With r2SCAN, we obtain for Hf2NbTe [P4/mmm] a plasma frequency of 4.18 eV, a Fermi velocity v_F (rms) of 4.66 ×10⁵ m/s, an interconnect figure of merit ρλ of 14.5 ×10⁻¹⁶ Ω m², a lowest plasma frequency ω_p of 3.27 eV, a maximum plasma energy ħω_p of 5.58 eV and a resistivity × MFP along the best axis of 9.15 ×10⁻¹⁶ Ω m². With r2SCAN, we obtain for the Zr-Rh-Pt compound Zr2RhPt5 [Pbam, #55] a heat of formation of -1.1 eV atom⁻¹. With r²SCAN+rVV10, we obtain for Cl2 Ta1 Te2 [C2/m, #12] a cell volume per atom of 28 A^3/atom. Calculations on NaLaCu2F8 (sodium lanthanum copper fluoride) [I422, #97] with r²SCAN+U yield a closest Cu–F contact distance of 1.90 Å, a closest La–F contact distance of 2.42 Å and a closest Na–F contact distance of 2.43 Å. With HSE06, we obtain for C10H8Br2CuN2 [C2/c] a calculated energy gap of 2.9 eV. With r2SCAN, we obtain for the La-Ni-Ga-Sn compound La2Ni4GaSn3 [P-4m2, #115] a La 5d partial density of states at the Fermi level per eV per La atom of 0.85, a La 4f partial density of states at the Fermi level per eV per La atom of 0.084, a Ni 3d partial density of states at the Fermi level per eV per Ni atom of 0.67, a Ga 4s partial density of states at the Fermi level per eV per Ga atom of 0.034, a Ga 4p partial density of states at the Fermi level per eV per Ga atom of 0.50 and a Sn 5s partial density of states at the Fermi level per eV per Sn atom of 0.032. Calculations on AgMg2GaS4 (silver magnesium gallium sulfide) [I-42m, #121] with HSE06 yield a calculated energy gap of 3.3 eV. With r²SCAN+rVV10, we obtain for Tl2PbCl8 (thallium lead chloride) [C2/m, #12] an energy separation between the two highest valence bands of 0.16 eV.